1. InB3N4 in Imm2: DFT-LDA calculated band gap 0.00 eV